First-principles data

| Crystal | Space group | System | Method | Result |
|---|---|---|---|---|
| InGaSeTe | R3m | sheet, 3 layers | r²SCAN+D3(BJ) | mean nearest-neighbour (NN) spacing 2.633 angstrom; out-of-plane distance between the outermost atoms 22.06 angstrom; mean spacing of neighbouring layers 8.465 angstrom |
| rock salt indium(II) telluride | - | (0 0 1)-oriented surface, d_slab = 12.6 Å | GGA-PBE | mean nearest-neighbour (NN) spacing 3.079 angstrom; slab thickness between the outermost nuclei 10.05 angstrom; minimum interatomic distance 3.043 angstrom |
| hexagonal graphite (carbon) | - | atomically thin sheet, thickness of 2 layers | rev-vdW-DF2 | mean nearest-neighbour (NN) spacing 1.423 angstrom; out-of-plane distance between the outermost atoms 3.349 angstrom; mean spacing of neighbouring layers 3.349 angstrom |
| Al-W-Ru compound AlWRu | P3m1 | (11-20)-oriented surface, d_slab = 5.7 Å | GGA-PBE | mean nearest-neighbour (NN) spacing 2.544 angstrom; slab thickness between the outermost nuclei 4.283 angstrom; minimum interatomic distance 2.521 angstrom |
| In-Sn compound InSn | C2/m | (0 1 0)-oriented surface, d_slab = 4.9 Å | GGA-PBEsol | mean nearest-neighbour (NN) spacing 3.166 angstrom; slab thickness between the outermost nuclei 3.220 angstrom; minimum interatomic distance 3.015 angstrom |
| lead tin selenide PbSnSe2 | R-3m | (11-20)-oriented surface, d_slab = 8.5 Å | GGA-PBEsol | mean nearest-neighbour (NN) spacing 2.786 angstrom; slab thickness between the outermost nuclei 6.353 angstrom; minimum interatomic distance 2.753 angstrom |
| rhombohedral elemental bismuth | R-3m | (11-20)-oriented surface, d_slab = 9.2 Å | GGA-PBE | mean nearest-neighbour (NN) spacing 3.067 angstrom; slab thickness between the outermost nuclei 6.708 angstrom; minimum interatomic distance 3.067 angstrom |
| MoTe2 (molybdenum(IV) telluride) | P21/m | atomically thin sheet, thickness of 2 layers | PBE+D3(BJ) | mean nearest-neighbour (NN) spacing 2.732 angstrom; out-of-plane distance between the outermost atoms 10.79 angstrom; mean spacing of neighbouring layers 6.676 angstrom |
| barium hafnium nitride BaHfN2 | R3m | (11-20)-oriented surface, d_slab = 7.3 Å | GGA-PBEsol | mean nearest-neighbour (NN) spacing 2.125 angstrom; slab thickness between the outermost nuclei 6.282 angstrom; minimum interatomic distance 1.949 angstrom |
| MgCd | - | (110) film, about 8 Å thick, with Pb for the outermost Cd | GGA-PBE | mean nearest-neighbour (NN) spacing 2.992 angstrom; out-of-plane distance between the outermost atoms 7.180 angstrom; distance from a substituent to the closest unsubstituted atom of the slab 3.024 angstrom |
| breithauptite (nickel monoantimonide) | - | (10-10)-oriented surface, d_slab = 13.8 Å | GGA-PBE | mean nearest-neighbour (NN) spacing 2.568 angstrom; slab thickness between the outermost nuclei 12.36 angstrom; minimum interatomic distance 2.520 angstrom |
| HfNbN2 | C2/m | (010) surface, 7.7 Å film | GGA-PBE | mean nearest-neighbour (NN) spacing 2.126 angstrom; slab thickness between the outermost nuclei 6.116 angstrom; minimum interatomic distance 1.984 angstrom |
| Y2Hf2O7 | C2/m | (010) surface, 14.1 Å film | GGA-PBEsol | mean nearest-neighbour (NN) spacing 2.003 angstrom; slab thickness between the outermost nuclei 12.90 angstrom; minimum interatomic distance 1.926 angstrom |
| Sc2TaNbO8 | Immm | (001) surface, 6.8 Å film | r²SCAN | mean nearest-neighbour (NN) spacing 1.965 angstrom; slab thickness between the outermost nuclei 6.195 angstrom; minimum interatomic distance 1.887 angstrom |
| tantalum vanadium nitride TaVN2 | P-6m2 | (11-20)-oriented surface, d_slab = 4.3 Å | GGA-PBE | mean nearest-neighbour (NN) spacing 2.014 angstrom; slab thickness between the outermost nuclei 2.820 angstrom; minimum interatomic distance 1.939 angstrom |
| rutile-type iridium(IV) oxide | - | (1 0 0)-oriented surface, d_slab = 6.8 Å | GGA-PBE | mean nearest-neighbour (NN) spacing 1.963 angstrom; slab thickness between the outermost nuclei 6.554 angstrom; minimum interatomic distance 1.959 angstrom |
| Lu (lutecium) | P63/mmc | (0001)-oriented surface, d_slab = 10.7 Å | GGA-PBEsol | mean nearest-neighbour (NN) spacing 3.302 angstrom; slab thickness between the outermost nuclei 7.958 angstrom; minimum interatomic distance 3.302 angstrom |
| thortveitite-type indium digermanate | C2/m | (1 1 0)-oriented surface, d_slab = 5.3 Å | GGA-PBE | mean nearest-neighbour (NN) spacing 1.844 angstrom; slab thickness between the outermost nuclei 4.479 angstrom; minimum interatomic distance 1.768 angstrom |
| Hf-Zr compound HfZr | P-6m2 | (11-20)-oriented surface, d_slab = 9.7 Å | GGA-PBE | mean nearest-neighbour (NN) spacing 3.046 angstrom; slab thickness between the outermost nuclei 7.794 angstrom; minimum interatomic distance 3.010 angstrom |
| Rb2SiBrI5 | I4mm | (1 0 0)-oriented surface, d_slab = 3.9 Å | r²SCAN | mean nearest-neighbour (NN) spacing 2.849 angstrom; slab thickness between the outermost nuclei 3.858 angstrom; minimum interatomic distance 2.404 angstrom |
| Mg2Sn (dimagnesium stannide) | P-62m | (10-10)-oriented surface, d_slab = 4.9 Å | DFT-LDA | mean nearest-neighbour (NN) spacing 2.967 angstrom; slab thickness between the outermost nuclei 3.142 angstrom; minimum interatomic distance 2.939 angstrom |
| ZrSSe | P3m1 | atomically thin sheet, thickness of 4 layers | PBE+D3(BJ) | mean nearest-neighbour (NN) spacing 2.600 angstrom; out-of-plane distance between the outermost atoms 20.75 angstrom; mean spacing of neighbouring layers 5.898 angstrom |
| TiZrNTe2 | R3m | atomically thin sheet, thickness of 2 layers | PBE+D3(BJ) | mean nearest-neighbour (NN) spacing 2.475 angstrom; out-of-plane distance between the outermost atoms 16.23 angstrom; mean spacing of neighbouring layers 9.828 angstrom |
| MgSnO3 (magnesium metastannate) | - | thin film exposing the (0001) face, t ≈ 10 Å, outermost Mg atoms replaced with Cd | GGA-PBE | mean nearest-neighbour (NN) spacing 2.052 angstrom; out-of-plane distance between the outermost atoms 8.176 angstrom; distance from a substituent to the closest unsubstituted atom of the slab 2.105 angstrom |
| Cu2ZrP2 | P-3m1 | (0001) surface, 6.1 Å film | GGA-PBEsol | mean nearest-neighbour (NN) spacing 2.297 angstrom; slab thickness between the outermost nuclei 3.763 angstrom; minimum interatomic distance 2.197 angstrom |
| indium aluminum arsenide In2AlAs3 | I-4m2 | (1 0 0)-oriented surface, d_slab = 4.3 Å | GGA-PBE | mean nearest-neighbour (NN) spacing 2.534 angstrom; slab thickness between the outermost nuclei 2.843 angstrom; minimum interatomic distance 2.418 angstrom |
| indium gallium selenide InGa5Se6 | - | atomically thin sheet | GGA-PBEsol | mean nearest-neighbour (NN) spacing 2.464 angstrom; out-of-plane distance between the outermost atoms 4.868 angstrom; a-axis lattice constant 6.557 angstrom; average bond length from In to its 4 closest atoms 2.612 angstrom; average bond length from Ga to its 4 closest atoms 2.465 angstrom |
| Au | - | (111) film, about 12 Å thick, with Ni for the outermost Au | GGA-PBEsol | mean nearest-neighbour (NN) spacing 2.647 angstrom; out-of-plane distance between the outermost atoms 8.632 angstrom; distance from a substituent to the closest unsubstituted atom of the slab 2.588 angstrom |
| rutile zinc(II) fluoride | - | (1 1 0)-oriented surface, d_slab = 13.6 Å | r²SCAN | mean nearest-neighbour (NN) spacing 1.989 angstrom; slab thickness between the outermost nuclei 12.71 angstrom; minimum interatomic distance 1.934 angstrom |
| 2H-zinc monoselenide | - | (10-10)-oriented surface, d_slab = 6.9 Å | GGA-PBEsol | mean nearest-neighbour (NN) spacing 2.369 angstrom; slab thickness between the outermost nuclei 5.041 angstrom; minimum interatomic distance 2.329 angstrom |
| Pt3Se4Te2 | C2/m | (0 1 0)-oriented surface, d_slab = 3.9 Å | GGA-PBE | mean nearest-neighbour (NN) spacing 2.481 angstrom; slab thickness between the outermost nuclei 4.768 angstrom; minimum interatomic distance 2.449 angstrom |
| Ta (elemental tantalum) | - | thin film exposing the (110) face, t ≈ 14 Å, outermost Ta atoms replaced with Fe | GGA-PBEsol | mean nearest-neighbour (NN) spacing 2.596 angstrom; out-of-plane distance between the outermost atoms 10.70 angstrom; distance from a substituent to the closest unsubstituted atom of the slab 2.481 angstrom |